Calculated properties

Within HSE06, In₆BP₄As₃ (R3m, No. 160) is found to have an enthalpy of formation of -0.15 eV per atom.
GaAl₄BN₆ (Cm, No. 8) was studied in PBEsol+D3(BJ) (remark: doubtful: it includes the strain energy of another functional's geometry), where its enthalpy of formation equals -1.27 eV per atom.
Within MS1, W₂TiSi₂C₅ (R3m, No. 160) (remark: doubtful: it includes the strain energy of another functional's geometry) is found to have an enthalpy of formation of 0.30 eV per atom.
CsLiO₂Cl (Cm, No. 8) was studied in WC (remark: doubtful: it includes the strain energy of another functional's geometry), where its enthalpy of formation equals -1.20 eV per atom.
Within SCAN+rVV10, TiTa₂WN₄ (P3m1, No. 156) is found to have an enthalpy of formation of -1.22 eV per atom.
CdMg₇S₅Se₃ (P3m1, No. 156) was studied in r2SCAN+D3(BJ)-ATM (remark: doubtful: it includes the strain energy of another functional's geometry), where its enthalpy of formation equals -1.50 eV per atom.
WFe2ScN (P4/mmm) was studied in HSE06 (remark: doubtful), where its enthalpy of formation equals -0.04 eV per atom.
Within MACE-MPA-0 (machine-learned potential), Lu₂NBi (P4/nmm, No. 129) is found to have an enthalpy of formation of -1.30 eV per atom.